DFT results

Compound & Symmetry & Case & Functional & Remark & Result \\
\hline
HZO (HfZrO4) & Pc, no. 7 & La–N defect pair (La(Hf)–N(O)), polar orthorhombic polymorph, (001) planes occupied alternately by hafnium and zirconium, defect of net charge 0 at the oxygen position 2.12 to 2.24 Å from 2 Hf and 2.15 to 2.26 Å from 2 Zr & r²SCAN & such values missed their lab check, which had only other elements & initial-state Zr 3d core-level shift ΔEB with respect to the perfect crystal for the atom at 2.7 Å from the defect centre -0.32 eV; initial-state Zr 3d core-level shift ΔEB with respect to the perfect crystal for the atom at 2.9 Å from the defect centre 0.03 eV; initial-state Zr 3d core-level shift ΔEB with respect to the perfect crystal for the atom at 5.1 Å from the defect centre 0.59 eV \\
monoclinic ZrO2 & P21/c & C on O's site next to N on O's site, charge +3, on the O site with 3 Zr at 2.05 to 2.16 Å & r²SCAN & such values missed their lab check, which had only other elements & initial-state Zr 3d core-level shift ΔEB with respect to the perfect crystal for the atom at 2.2 Å from the defect centre 0.79 eV; initial-state Zr 3d core-level shift ΔEB with respect to the perfect crystal for the atom at 2.6 Å from the defect centre 0.50 eV; initial-state Zr 3d core-level shift ΔEB with respect to the perfect crystal for the atom at 3.0 Å from the defect centre 0.69 eV; initial-state Zr 3d core-level shift ΔEB with respect to the perfect crystal for the atom at 3.1 Å from the defect centre 0.78 eV; initial-state Zr 3d core-level shift ΔEB with respect to the perfect crystal for the atom at 3.5 Å from the defect centre 0.68 eV \\